Simulation summary

- ZrMnFe (space group Imma), (211) surface: DFT (r2SCAN) work function Φ 3.74 eV
- monoclinic Ti5Ga2(010) surface (space group P21/m): DFT-PBEsol work function Φ 4.45 eV
- tetragonal BaAu4In4(110) surface (space group P42/nmc): DFT (r2SCAN) work function Φ 4.34 eV
- hexagonal Ti10Hg7N6(0001) surface (space group P-6m2): DFT (r2SCAN) work function Φ 4.50 eV
- orthorhombic Pt5In3(130) surface (space group Cmmm): DFT (r2SCAN) work function Φ 4.53 eV
- MnPt (space group Pnma), (102) surface: DFT (r2SCAN) work function Φ 4.65 eV
- TaWSi4 (space group P6422), (10-12) surface: DFT (r2SCAN) work function Φ 4.60 eV
- monoclinic Hf2V2Si3(111) surface (space group P21/c): DFT (r2SCAN) work function Φ 3.86 eV